{"compound": "ordered Sr₀.₈Ca₀.₂O", "space_group": "I4/m", "system": "conduction electrons", "method": "HSE06 + SOC", "Seebeck coefficient S at T = 900 K and doping concentration 1e+18 cm⁻³ [μV K⁻¹]": -659, "Seebeck coefficient S at T = 900 K and doping concentration 1e+19 cm⁻³ [μV K⁻¹]": -461, "Seebeck coefficient S at T = 900 K and doping concentration 1e+20 cm⁻³ [μV K⁻¹]": -266, "Seebeck coefficient S at T = 900 K and doping concentration 1e+21 cm⁻³ [μV K⁻¹]": -95}
{"compound": "delta-strontium metasilicate", "system": "conduction electrons", "method": "HSE06 + SOC", "Seebeck coefficient S at T = 900 K and doping concentration 1e+18 cm⁻³ [μV K⁻¹]": -541, "Seebeck coefficient S at T = 900 K and doping concentration 1e+19 cm⁻³ [μV K⁻¹]": -345, "Seebeck coefficient S at T = 900 K and doping concentration 1e+20 cm⁻³ [μV K⁻¹]": -161}
{"compound": "CsCO₂N₅", "space_group": "C2/c", "system": "holes", "method": "r2SCAN + SOC", "remark": "The holes are so heavy that they may hop rather than move in bands, which the calculation assumes", "Seebeck coefficient S at T = 900 K and doping concentration 1e+18 cm⁻³ [μV K⁻¹]": 894, "Seebeck coefficient S at T = 900 K and doping concentration 1e+19 cm⁻³ [μV K⁻¹]": 695, "Seebeck coefficient S at T = 900 K and doping concentration 1e+20 cm⁻³ [μV K⁻¹]": 497, "Seebeck coefficient S at T = 900 K and doping concentration 1e+21 cm⁻³ [μV K⁻¹]": 297}
{"compound": "C₁₀H₁₂CdN₄O₄", "space_group": "P1̄", "system": "conduction electrons", "method": "r2SCAN + SOC", "Seebeck coefficient S at T = 900 K and doping concentration 1e+18 cm⁻³ [μV K⁻¹]": -749, "Seebeck coefficient S at T = 900 K and doping concentration 1e+19 cm⁻³ [μV K⁻¹]": -550, "Seebeck coefficient S at T = 900 K and doping concentration 1e+20 cm⁻³ [μV K⁻¹]": -352, "Seebeck coefficient S at T = 900 K and doping concentration 1e+21 cm⁻³ [μV K⁻¹]": -149}
{"compound": "Bi₃SeS₃", "space_group": "P2₁/m", "system": "holes", "method": "HSE06 + SOC", "Seebeck coefficient S at T = 900 K and doping concentration 1e+18 cm⁻³ [μV K⁻¹]": -9, "Seebeck coefficient S at T = 900 K and doping concentration 1e+19 cm⁻³ [μV K⁻¹]": -9, "Seebeck coefficient S at T = 900 K and doping concentration 1e+20 cm⁻³ [μV K⁻¹]": -10, "Seebeck coefficient S at T = 900 K and doping concentration 1e+21 cm⁻³ [μV K⁻¹]": -20}
{"compound": "V₃RbO₈", "space_group": "P2₁/m", "system": "holes", "method": "r2SCAN + SOC", "remark": "The holes are so heavy that they may hop rather than move in bands, which the calculation assumes", "Seebeck coefficient S at T = 900 K and doping concentration 1e+18 cm⁻³ [μV K⁻¹]": 842, "Seebeck coefficient S at T = 900 K and doping concentration 1e+19 cm⁻³ [μV K⁻¹]": 644, "Seebeck coefficient S at T = 900 K and doping concentration 1e+20 cm⁻³ [μV K⁻¹]": 446, "Seebeck coefficient S at T = 900 K and doping concentration 1e+21 cm⁻³ [μV K⁻¹]": 247}
{"compound": "α-titanium nitride iodide", "system": "conduction electrons", "method": "HSE06 + SOC", "Seebeck coefficient S at T = 900 K and doping concentration 1e+18 cm⁻³ [μV K⁻¹]": -41, "Seebeck coefficient S at T = 900 K and doping concentration 1e+19 cm⁻³ [μV K⁻¹]": -275, "Seebeck coefficient S at T = 900 K and doping concentration 1e+20 cm⁻³ [μV K⁻¹]": -158}
{"compound": "orthorhombic TiY₂O₅", "space_group": "Pnma", "system": "holes", "method": "HSE06 + SOC", "Seebeck coefficient S at T = 900 K and doping concentration 1e+18 cm⁻³ [μV K⁻¹]": 781, "Seebeck coefficient S at T = 900 K and doping concentration 1e+19 cm⁻³ [μV K⁻¹]": 583, "Seebeck coefficient S at T = 900 K and doping concentration 1e+20 cm⁻³ [μV K⁻¹]": 384, "Seebeck coefficient S at T = 900 K and doping concentration 1e+21 cm⁻³ [μV K⁻¹]": 186}
{"compound": "CaWON2", "space_group": "P1", "system": "electrons", "method": "r2SCAN + SOC", "remark": "The undoped crystal's own electrons and holes change the coefficient by 10 μV/K or more up to 10¹⁸ per cm³ at 900 K, and the second set's often at heavier doping and lower temperature too. Those values hang on the gap, and on giving electrons and holes the same relaxation time. r2SCAN usually makes a gap too narrow. HSE06 gives these bands a gap of 1.62 eV", "Seebeck coefficient S at T = 900 K and doping concentration 1e+18 cm⁻³ [μV K⁻¹]": -551, "Seebeck coefficient S at T = 900 K and doping concentration 1e+19 cm⁻³ [μV K⁻¹]": -486, "Seebeck coefficient S at T = 900 K and doping concentration 1e+20 cm⁻³ [μV K⁻¹]": -292, "Seebeck coefficient S at T = 900 K and doping concentration 1e+21 cm⁻³ [μV K⁻¹]": -107}
{"compound": "CdO", "space_group": "Fm-3m", "system": "electrons", "method": "r2SCAN + SOC", "remark": "The undoped crystal's own electrons and holes change the coefficient by 10 μV/K or more up to 10¹⁸ per cm³ at 300 K, up to 10¹⁹ at 600 K and up to 10¹⁹ at 900 K, and the second set's often at heavier doping and lower temperature too. Those values hang on the gap, and on giving electrons and holes the same relaxation time. r2SCAN usually makes a gap too narrow. HSE06 gives these bands a gap of 0.88 eV", "Seebeck coefficient S at T = 900 K and doping concentration 1e+18 cm⁻³ [μV K⁻¹]": -2, "Seebeck coefficient S at T = 900 K and doping concentration 1e+19 cm⁻³ [μV K⁻¹]": -17, "Seebeck coefficient S at T = 900 K and doping concentration 1e+20 cm⁻³ [μV K⁻¹]": -64}
{"compound": "HfCuKS₃", "space_group": "Cmcm", "system": "conduction electrons", "method": "HSE06 + SOC", "Seebeck coefficient S at T = 900 K and doping concentration 1e+18 cm⁻³ [μV K⁻¹]": -707, "Seebeck coefficient S at T = 900 K and doping concentration 1e+19 cm⁻³ [μV K⁻¹]": -509, "Seebeck coefficient S at T = 900 K and doping concentration 1e+20 cm⁻³ [μV K⁻¹]": -312, "Seebeck coefficient S at T = 900 K and doping concentration 1e+21 cm⁻³ [μV K⁻¹]": -118}
{"compound": "hexagonal barium bromide", "space_group": "P6̄2m", "system": "conduction electrons", "method": "r2SCAN + SOC", "Seebeck coefficient S at T = 900 K and doping concentration 1e+18 cm⁻³ [μV K⁻¹]": -566, "Seebeck coefficient S at T = 900 K and doping concentration 1e+19 cm⁻³ [μV K⁻¹]": -369, "Seebeck coefficient S at T = 900 K and doping concentration 1e+20 cm⁻³ [μV K⁻¹]": -183}
{"compound": "indium monosulfide (InS)", "space_group": "I4/mmm", "system": "holes", "method": "r2SCAN + SOC", "remark": "The undoped crystal's own electrons and holes change the coefficient by 10 μV/K or more up to 10¹⁹ per cm³ at 600 K and up to 10²⁰ at 900 K, and the second set's often at heavier doping and lower temperature too. Those values, of which some even have their sign reversed, hang on the gap, and on giving electrons and holes the same relaxation time. r2SCAN usually makes a gap too narrow. HSE06 gives these bands a gap of 0.63 eV", "Seebeck coefficient S at T = 900 K and doping concentration 1e+18 cm⁻³ [μV K⁻¹]": -1, "Seebeck coefficient S at T = 900 K and doping concentration 1e+19 cm⁻³ [μV K⁻¹]": 89, "Seebeck coefficient S at T = 900 K and doping concentration 1e+20 cm⁻³ [μV K⁻¹]": 225, "Seebeck coefficient S at T = 900 K and doping concentration 1e+21 cm⁻³ [μV K⁻¹]": 110}
{"compound": "Sr4Zn3F14", "space_group": "P-62m", "system": "holes", "method": "HSE06 + SOC", "remark": "The holes are so heavy that they may hop rather than move in bands, which the calculation assumes", "Seebeck coefficient S at T = 900 K and doping concentration 1e+18 cm⁻³ [μV K⁻¹]": 862, "Seebeck coefficient S at T = 900 K and doping concentration 1e+19 cm⁻³ [μV K⁻¹]": 664, "Seebeck coefficient S at T = 900 K and doping concentration 1e+20 cm⁻³ [μV K⁻¹]": 465, "Seebeck coefficient S at T = 900 K and doping concentration 1e+21 cm⁻³ [μV K⁻¹]": 264}
{"compound": "strontium scandate (SrSc₂O₄)", "space_group": "Pnma", "system": "conduction electrons", "method": "r2SCAN + SOC", "Seebeck coefficient S at T = 900 K and doping concentration 1e+18 cm⁻³ [μV K⁻¹]": -639, "Seebeck coefficient S at T = 900 K and doping concentration 1e+19 cm⁻³ [μV K⁻¹]": -441, "Seebeck coefficient S at T = 900 K and doping concentration 1e+20 cm⁻³ [μV K⁻¹]": -248, "Seebeck coefficient S at T = 900 K and doping concentration 1e+21 cm⁻³ [μV K⁻¹]": -90}
{"compound": "PbFCl-type praseodymium oxychloride", "space_group": "P4/nmm", "system": "conduction electrons", "method": "r2SCAN + SOC", "Seebeck coefficient S at T = 900 K and doping concentration 1e+18 cm⁻³ [μV K⁻¹]": -560, "Seebeck coefficient S at T = 900 K and doping concentration 1e+19 cm⁻³ [μV K⁻¹]": -364, "Seebeck coefficient S at T = 900 K and doping concentration 1e+20 cm⁻³ [μV K⁻¹]": -182, "Seebeck coefficient S at T = 900 K and doping concentration 1e+21 cm⁻³ [μV K⁻¹]": -103}